| crystal | symmetry | method | result |
|---|---|---|---|
| Ni3Bi4 | C2/m | r2SCAN | Im ε_inter at ħω = 3 eV 16; Im ε_inter at ħω = 5 eV 5.7 |
| D019 Co3Pt | - | r2SCAN | plasma energy ħω_p 5.69 eV; vF,rms 5.59 ×10⁵ m/s; ρλ 11.4 ×10⁻¹⁶ Ω m²; min. plasma freq. 5.38 eV; maximum Drude plasma frequency 6.27 eV; product of resistivity and electron mean free path along the most favourable axis 9.07 ×10⁻¹⁶ Ω m² |
| K2NaScO3 | Cmme, orthorhombic | r2SCAN | m*h,b 4.2 m₀; c-axis hole mass mh,c 16 m₀; m*h,a 20 m₀ |
| LuAsO4 | I4_1/amd, tetragonal | r2SCAN | in-plane (ab) electron effective mass 0.47 m₀; conduction-band effective mass along c 0.40 m₀ |
| Tl2NpI2Br4 | C2/m | r2SCAN+rVV10 shifted to the HSE06 gap | RI at 589 nm (along b) 2.17; refractive index n for 589 nm light polarised at 7° to the c axis 2.21; refractive index (589 nm, nearly ⊥ bc plane) 2.23 |
| YbAgSn | P-6m2 | r2SCAN | average interband ε₂ between 800 and 2500 nm 26 |
| Nb3Mo5 | Imm2, orthorhombic | r2SCAN | spectral reflectance R(λ) at 450 nm 59 %; spectral reflectance R(λ) at 550 nm 61 %; spectral reflectance R(λ) at 633 nm 62 %; spectral reflectance R(λ) at 650 nm 62 % |
| YFe2B2C | I4/mmm, tetragonal | r2SCAN | spectral reflectance R(λ) at 450 nm 50 %; spectral reflectance R(λ) at 550 nm 54 %; spectral reflectance R(λ) at 633 nm 52 %; spectral reflectance R(λ) at 650 nm 51 % |
| C6H8Cl2O4Pb2 | P21/c | r2SCAN+rVV10 shifted to the HSE06 gap | long-wavelength index of refraction 1.93; ion-clamped dielectric constant 3.71; refractive index n (λ = 589 nm) 1.97; optical birefringence (λ → ∞) 0.152; optical birefringence at 589 nm 0.169; Abbe number (νd) 28 |
| Rb3Er3PaS8 | R-3m, rhombohedral | r2SCAN+rVV10 | in-plane (ab) electron effective mass 0.77 m₀; conduction-band effective mass along c 0.79 m₀ |
| NaCaBiO3 | C2/c, monoclinic | r2SCAN+SOC | SOC-induced valence-band spin splitting 0.00 meV; k-linear spin-splitting coefficient of the valence band 0.00 eV Å; spin-orbit-induced spin splitting in the conduction band 0.00 meV; conduction-band spin-splitting constant α 0.00 eV Å |
| Zr6RuSn2 | P-62m, hexagonal | r2SCAN | occupation n_5p per Sn atom 3.0; Sn 5p-band center vs. EF (occupied states) -2.71 eV |
| Ge3Se4 | C2/m | r2SCAN | real permittivity ε′ at 633 nm 13; imaginary permittivity ε″ at 633 nm 11 |
| ScCu | Cmcm, orthorhombic | r2SCAN | resistivity × MFP, worst axis 18.1 ×10⁻¹⁶ Ω m² |
| NbV4Mo3 | Pmmm | r2SCAN | Im ε_inter at ħω = 3 eV 23; Im ε_inter at ħω = 5 eV 15 |
| CrNi7As2Te2 | I4/mmm, tetragonal | r2SCAN | site-resolved magnetic moment (Cr) 2.59 μ_B |